Ti3Nb3C4N2 [P4mm] by PET-OMAD-S (machine-learned potential) => mean atomic volume 10 A^3/atom
SbS2 [C2/m], -0.5% biaxial strain in the (001) plane by optB86b-vdW => strain energy 0.363 meV atom⁻¹, average in-plane stress (tensile positive) -0.464 GPa
SrLaAuS3 [Cmcm], on the lattice of SrYAuS3 by MACE-MPA-0 (machine-learned potential) => lowest optical phonon frequency at Γ (imaginary shown as negative) 38.50 1/cm
BeSeO4 [I-4] by GGA-PBEsol => mean atomic volume 13 A^3/atom
IrPt2Pd [P4/mmm] by HSE => mean density of states in a window of roughly ±0.2 eV centred on EF 1.062 states/eV per atom, mean Fermi velocity ⟨vF⟩ 3.997 10⁵ m/s, Hill shear modulus 82.35 GPa, Hill Young's modulus EH 223.8 GPa, C11 352.2 GPa, C12 204.6 GPa
CrSnO2 [P6_3/mmc] by LDA => magnetization M 0.7 μB per atom
La2Rh [R-3m], -2.4% biaxial strain in the (0001) plane by r²SCAN => a 4.145 Å, lattice constant c 19.34 Å, D_calc 6.591 g/cm3, mean nearest-neighbour (NN) spacing 2.855 Å, shortest bond length from Rh to its first coordination sphere 2.855 Å, longest Rh bond length in the first coordination shell 2.855 Å
CdSiPBi [I2_12_12_1], +2.4% uniaxial strain along [010] by BEEF-vdW => strain energy 2.009 meV atom⁻¹, longitudinal stress in uniaxial tension (+) or compression (−) 1.007 GPa